Crystal, Space group, Case, Theory, Calculated widest DOS gap near the Fermi level E_F [eV], Calculated gap between the highest occupied and lowest unoccupied levels [eV], observed
4H-SiC, P63mc, "P substituting for C (site 2 of 2), under -1% of biaxial strain in the (0001) plane, 1 in 16", DFT-PBE, 0.771, 0.000, "undoped SiC (4H, P63mc): band gap = 3.26 eV (indirect)"